First-principles data

According to SevenNet-0 (machine-learned potential), Ge$_{2}$SnN$_{4}$ (space group #160) has a bulk modulus of 183 GPa.
At the HSE06 level, the (010) surface of NiPS (space group Pca21) (11.0 Å film) shows a density of states within about 0.2 eV of the Fermi level of 0.304 states/eV per atom.
According to r2SCAN, FeP (space group #12) has a density of states within about 0.4 eV of the Fermi level of 0.577 states/eV per atom, a shear modulus (Hill average) of 96.32 GPa, a Young's modulus (Hill average) of 251.1 GPa, a Poisson's ratio (Hill average) of 0.303, a longitudinal speed of sound in a polycrystal of 7.311 km/s and a transverse speed of sound in a polycrystal of 3.885 km/s.
According to r2SCAN, a nanosheet of Ga$_{6}$Te$_{5}$Se (remark: doubtful) has an electron affinity of 3.51 eV.
According to MEAM (force field), CrMnNi$_{4}$ (space group #38) has a volume of 11.4 Å³/atom.
At the MN15-L level, Pd substituting for Nb in 2H-NbSe2 (space group P63/mmc) (1 in 8) (remark: doubtful: the cells may differ in a second way, such as a distortion that only some of them made, so their differences needn't come from the stated change) shows a density of states within about 0.4 eV of the Fermi level of 0.466 states/eV per atom.
According to GAM, Se substituting for S (site 1 of 3) in a sheet of InAlS3 (1 in 24) has an ionization potential of 6.84 eV.
At the PBEsol level, Y$_{3}$Al$_{3}$In$_{2}$N$_{8}$ (space group #10) shows a mean distance from Al to its 6 nearest neighbours of 2.273 Å.
According to r2SCAN, Ag substituting for Cd (site 2 of 3) in MgCd7S8 (space group P3m1) (1 in 14) (remark: doubtful: the moment doesn't fit the electron count, so bands are partly filled on this k-mesh) has a net spin moment of the cell of 0.816 μB and a largest spin moment on one atom of 0.165 μB.
At the PBEsol level, the $\mathrm{Ni_{Au}}$ defect (14-fold site) in Au$_{8}$Cu$_{4}$Bi (space group #12) (on 1 of 16 sublattice sites) shows a density of states within about 0.4 eV of the Fermi level of 0.401 states/eV per atom.
At the HSE06 level, the neutral $\mathrm{Rh_{Sn}}$ defect (7-fold site) in Rh$_{3}$Sn$_{7}$ (space group #229) (40-atom supercell) shows a density of states within about 0.4 eV of the Fermi level of 0.302 states/eV per atom.
At the PBEsol level, the neutral $\mathrm{Se_{Pd}}$ defect (12-fold site) in Pd$_{5}$SnSe (space group #123) (28-atom supercell) shows a density of states within about 0.4 eV of the Fermi level of 0.545 states/eV per atom.
According to r2SCAN, the neutral $\mathrm{v_{Au}}$ defect in Au$_{2}$Sn$_{3}$ (space group #194) (in the tin-rich limit, using a cell of 40 atoms) has a formation energy of 0.48 eV.
At the HISS level, the $\mathrm{Lu_{Sr}}$ defect in SrWO$_{4}$ (space group #15) (on 1 of 4 sublattice sites) (remark: doubtful: differences from other cells or methods may come from unequal k-meshes, smearings or other settings) shows a largest spin moment on one atom of 0.441 μB.
At the PBEsol level, Nb2PdAl3 (space group P63/mmc) shows a density of states within about 0.4 eV of the Fermi level of 0.440 states/eV per atom, a shear modulus (Hill average) of 103.0 GPa, a Young's modulus (Hill average) of 256.7 GPa, an elastic constant C11 of 300.7 GPa, an elastic constant C12 of 78.05 GPa and an elastic constant C13 of 111.9 GPa.
According to LDA, the $\mathrm{Ga_{Zn}}$ defect (14-fold site) in Rh$_{3}$NiZn$_{4}$ (space group #123) (x_Ga = 25%) has a density of states within about 0.4 eV of the Fermi level of 0.478 states/eV per atom.
According to MACE-MPA-0 (machine-learned potential), Ba$_{4}$ZrTa$_{2}$RuO$_{12}$ (space group #166) has a shear modulus (Hill average) of 40.17 GPa, a Young's modulus (Hill average) of 108.3 GPa, an elastic constant C11 of 197.8 GPa, an elastic constant C12 of 74.04 GPa, an elastic constant C13 of 76.92 GPa and an elastic constant C33 of 220.3 GPa.
At the r2SCAN level, a neutral Pt-on-Al antisite in Y2PtAl (space group P4/mmm) (32-atom cell) shows a mean outward shift of the defect site's first shell of neighbours of 0.000 Å and a largest shift of a host atom of 0.176 Å.
At the HSE12 level, Pt$_{2}$GeBi (space group #57) shows a calculated band gap of 0.00 eV.
At the PBEsol level, Cs3KIn6 (space group I-4m2) shows a bulk modulus of 18 GPa.
According to SevenNet-0 (machine-learned potential), the $\mathrm{Zn_{Cd}}$ defect in AgCd$_{2}$AlO$_{4}$ (space group #121) (on 1 of 8 sublattice sites) has a substitution energy of -0.72 eV.
At the HSE06 level, the neutral $\mathrm{Sn_{Si}}$ defect (site 4 of 6) in Sn$_{2}$Si$_{6}$C$_{7}$Ge (space group #8) (32-atom supercell) shows a density of states within about 0.4 eV of the Fermi level of 0.038 states/eV per atom.
At the HSE06 level, the (1 0 0) surface of TiNb$_{7}$ (space group #139) (9.2 Å thick film) (remark: doubtful: it includes the strain energy of another functional's geometry) shows a surface energy of 2.19 J/m2.
According to LDA, the $\mathrm{Ge_{Al}}$ defect (site 1 of 2) in AlH$_{3}$ (space group #63) (on 1 of 18 sublattice sites) (remark: doubtful: it includes the strain energy of another functional's geometry) has a substitution energy of 2.56 eV.
According to r2SCAN, ordered Ta$_{2.5}$Nb$_{0.5}$In (space group #139) has a density of 13.59 g/cm³, a mean distance to the nearest neighbour of 2.868 Å, a lattice constant a of 4.857 Å, a lattice constant c of 12.71 Å, a mean distance from Ta to its 9 nearest neighbours of 2.899 Å and a mean distance from Nb to its 9 nearest neighbours of 2.871 Å.
According to MS0, the (100) surface of Nb2Co2In (space group P4/mbm) (3.5 Å film) has a magnetic moment of 0.67 μB/atom.
According to PBEsol, Ti6Co5Cu (space group Immm) has a bulk modulus of 177 GPa.
At the r2SCAN+D3(BJ) level, a sheet of Pt3Sn2SeS9 (space group Cm) (1 layer) (remark: doubtful) shows an ionization potential of 6.07 eV.
At the LDA level, a neutral Ga vacancy in BiGaO3 (space group Pnma) (40-atom cell) shows a calculated widest gap near the Fermi level of 2.157 eV and a calculated gap between filled and empty levels of 0.000 eV.
According to TASK, A-type Ho$_{2}$O$_{3}$ (remark: not the ground state) has a largest spin moment on one atom of 3.868 μB.
According to GAM, Fe$_{2}$Pd$_{3}$Pt$_{3}$ (space group #69) (remark: not the ground state) has a volume of 15.2 Å³/atom.
At the r2SCAN level, the (001) surface of KGaH2 (space group Cmcm) (4.5 Å film) shows an ionization potential of 3.32 eV.